Calculated properties

DFT-HSE06 run on MgCdSSe (Cm), neutral Mg vacancy (next to 3 S and 1 Se), 36-atom cell finished: calculated widest gap near the Fermi level = 1.948 eV, calculated gap between filled and empty levels = 0.000 eV, net spin moment of the cell = 2 μB, largest spin moment on one atom = 0.569 μB
DFT-HSE06 run on Mg3Cd2HgTe6 (Cm), In_Mg center (site 1 of 3), 1 in 9 finished: calculated widest gap near the Fermi level = 1.531 eV, calculated gap between filled and empty levels = 0.000 eV
DD-PBE0 run on Ruddlesden-Popper SrGd2Al2O7, V_Al^{×} center, 48-atom cell (remark: doubtful) finished: calculated widest gap near the Fermi level = 4.718 eV, calculated gap between filled and empty levels = 0.854 eV, net spin moment of the cell = 53 μB, largest spin moment on one atom = 6.931 μB
TPSSh run on RbVOBr4 (C2), v_O^{×} center, 28-atom cell (remark: doubtful) finished: calculated widest gap near the Fermi level = 1.321 eV
DD-RSH-CAM run on Pb2AlNbO6 (Fm-3m) finished: calculated widest gap near the Fermi level = 4.146 eV, calculated gap between filled and empty levels = 4.146 eV
DFT-HSE06 run on HgZn5Se3Te3 (Cm), I_Te center (site 2 of 3), 1 in 9 finished: calculated widest gap near the Fermi level = 1.300 eV, calculated gap between filled and empty levels = 0.000 eV
DD-PBE0 run on NaO (Cmce) finished: calculated widest gap near the Fermi level = 7.184 eV, calculated gap between filled and empty levels = 7.184 eV
DFT-HSE06 run on FeC6N6H8O2 (C2/m), Si_N center (next to 2 C), 1 in 12 (remark: doubtful) finished: calculated widest gap near the Fermi level = 1.499 eV